DFT results

| Formula | Symmetry | Method | Result |
|---|---|---|---|
| Ti3NbMn2 | P4/mmm | r2SCAN | imaginary part of the interband dielectric function at 0.5 eV 60; imaginary part of the interband dielectric function at 0.75 eV 48; imaginary part of the interband dielectric function at 1 eV 37; imaginary part of the interband dielectric function at 1.25 eV 33; imaginary part of the interband dielectric function at 1.5 eV 29; imaginary part of the interband dielectric function at 2 eV 22 |
| Bi3Au8La | R3m | r2SCAN | imaginary part of the interband dielectric function at 0.5 eV 49; imaginary part of the interband dielectric function at 0.75 eV 52; imaginary part of the interband dielectric function at 1 eV 45; imaginary part of the interband dielectric function at 1.25 eV 36; imaginary part of the interband dielectric function at 1.5 eV 41; imaginary part of the interband dielectric function at 2 eV 29 |
| Ga2Ag4Sr | P4_2/mnm | r2SCAN | imaginary part of the interband dielectric function at 0.5 eV 71; imaginary part of the interband dielectric function at 0.75 eV 55; imaginary part of the interband dielectric function at 1 eV 37; imaginary part of the interband dielectric function at 1.25 eV 26; imaginary part of the interband dielectric function at 1.5 eV 23; imaginary part of the interband dielectric function at 2 eV 16 |
| ZnAu4Sr2Ge3 | P-4m2 | r2SCAN | imaginary part of the interband dielectric function at 3 eV 8.8; imaginary part of the interband dielectric function at 5 eV 6.5 |
| Pd4NiFe | Cmmm | r2SCAN | imaginary part of the interband dielectric function at 3 eV 10; imaginary part of the interband dielectric function at 5 eV 4.9 |
| RuMoP | P-62m | r2SCAN | imaginary part of the interband dielectric function at 3 eV 22; imaginary part of the interband dielectric function at 5 eV 13 |
| La6NSe3S2 | C2/m | r2SCAN+rVV10 | imaginary part of the interband dielectric function at 3 eV 2.9; imaginary part of the interband dielectric function at 5 eV 6.1 |
| MnCrYSi2 | I-4m2 | r2SCAN | imaginary part of the interband dielectric function at 3 eV 15; imaginary part of the interband dielectric function at 5 eV 8.2 |
| Rh2Hf2La | I4/mmm | r2SCAN | imaginary part of the interband dielectric function at 0.5 eV 53; imaginary part of the interband dielectric function at 0.75 eV 30; imaginary part of the interband dielectric function at 1 eV 27; imaginary part of the interband dielectric function at 1.25 eV 24; imaginary part of the interband dielectric function at 1.5 eV 25; imaginary part of the interband dielectric function at 2 eV 20 |
| Sc3AsSe2 | Immm | r2SCAN | imaginary part of the interband dielectric function at 0.5 eV 11; imaginary part of the interband dielectric function at 0.75 eV 12; imaginary part of the interband dielectric function at 1 eV 3.9; imaginary part of the interband dielectric function at 1.25 eV 2.7; imaginary part of the interband dielectric function at 1.5 eV 2.5; imaginary part of the interband dielectric function at 2 eV 2.7 |
| Ir5Ta4Mg | P4/mmm | r2SCAN | imaginary part of the interband dielectric function at 3 eV 24; imaginary part of the interband dielectric function at 5 eV 12 |
| VRh8Ga2 | C2/m | r2SCAN | imaginary part of the interband dielectric function at 0.5 eV 141; imaginary part of the interband dielectric function at 0.75 eV 114; imaginary part of the interband dielectric function at 1 eV 83; imaginary part of the interband dielectric function at 1.25 eV 72; imaginary part of the interband dielectric function at 1.5 eV 61; imaginary part of the interband dielectric function at 2 eV 39 |
| Mg4CuGa5 | I4 | r2SCAN | imaginary part of the interband dielectric function at 0.5 eV 60; imaginary part of the interband dielectric function at 0.75 eV 55; imaginary part of the interband dielectric function at 1 eV 38; imaginary part of the interband dielectric function at 1.25 eV 38; imaginary part of the interband dielectric function at 1.5 eV 42; imaginary part of the interband dielectric function at 2 eV 39 |
| Pd8As2P | C2/m | r2SCAN | imaginary part of the interband dielectric function at 3 eV 12; imaginary part of the interband dielectric function at 5 eV 7.7 |
| AlZn2La8 | C2/m | r2SCAN | imaginary part of the interband dielectric function at 0.5 eV 92; imaginary part of the interband dielectric function at 0.75 eV 65; imaginary part of the interband dielectric function at 1 eV 49; imaginary part of the interband dielectric function at 1.25 eV 40; imaginary part of the interband dielectric function at 1.5 eV 35; imaginary part of the interband dielectric function at 2 eV 25 |
| hexagonal Pt3Zr | - | r2SCAN | imaginary part of the interband dielectric function at 0.5 eV 12; imaginary part of the interband dielectric function at 0.75 eV 18; imaginary part of the interband dielectric function at 1 eV 21; imaginary part of the interband dielectric function at 1.25 eV 29; imaginary part of the interband dielectric function at 1.5 eV 30; imaginary part of the interband dielectric function at 2 eV 30 |
| Co4ZrSc3 | P4/mmm | r2SCAN | imaginary part of the interband dielectric function at 0.5 eV 11; imaginary part of the interband dielectric function at 0.75 eV 5.8; imaginary part of the interband dielectric function at 1 eV 11; imaginary part of the interband dielectric function at 1.25 eV 14; imaginary part of the interband dielectric function at 1.5 eV 13; imaginary part of the interband dielectric function at 2 eV 16 |
| La6Si2ON | Fm-3m | r2SCAN | imaginary part of the interband dielectric function at 3 eV 12; imaginary part of the interband dielectric function at 5 eV 6.3 |
| GaIr2LaSi | P4/nmm | r2SCAN | imaginary part of the interband dielectric function at 0.5 eV 28; imaginary part of the interband dielectric function at 0.75 eV 25; imaginary part of the interband dielectric function at 1 eV 24; imaginary part of the interband dielectric function at 1.25 eV 18; imaginary part of the interband dielectric function at 1.5 eV 22; imaginary part of the interband dielectric function at 2 eV 15 |
| Al2Nb3Hf3 | Pmmm | r2SCAN | imaginary part of the interband dielectric function at 0.5 eV 68; imaginary part of the interband dielectric function at 0.75 eV 50; imaginary part of the interband dielectric function at 1 eV 36; imaginary part of the interband dielectric function at 1.25 eV 33; imaginary part of the interband dielectric function at 1.5 eV 31; imaginary part of the interband dielectric function at 2 eV 25 |
| Ca2Au2In3Al | Cm | r2SCAN | imaginary part of the interband dielectric function at 0.5 eV 38; imaginary part of the interband dielectric function at 0.75 eV 34; imaginary part of the interband dielectric function at 1 eV 26; imaginary part of the interband dielectric function at 1.25 eV 25; imaginary part of the interband dielectric function at 1.5 eV 26; imaginary part of the interband dielectric function at 2 eV 22 |
| LaYSi | P4/nmm | r2SCAN | imaginary part of the interband dielectric function at 0.5 eV 23; imaginary part of the interband dielectric function at 0.75 eV 18; imaginary part of the interband dielectric function at 1 eV 17; imaginary part of the interband dielectric function at 1.25 eV 16; imaginary part of the interband dielectric function at 1.5 eV 12; imaginary part of the interband dielectric function at 2 eV 20 |
| MgY5S6 | C2/m | r2SCAN | imaginary part of the interband dielectric function at 3 eV 1.1; imaginary part of the interband dielectric function at 5 eV 3.4 |
| Al3Sr | Pmmn | r2SCAN | imaginary part of the interband dielectric function at 0.5 eV 40; imaginary part of the interband dielectric function at 0.75 eV 29; imaginary part of the interband dielectric function at 1 eV 38; imaginary part of the interband dielectric function at 1.25 eV 39; imaginary part of the interband dielectric function at 1.5 eV 28; imaginary part of the interband dielectric function at 2 eV 25 |